compound  space group  case  theory  n(0) (IPA, with SOC)  independent-particle birefringence in the long-wavelength limit including SOC
KSiBO4  P31c  gap: HSE06, wavelength: 193, thickness: 500  PBE with spin-orbit coupling, by independent particles and with the shift to HSE06's gap, at long wavelengths  1.61  0.003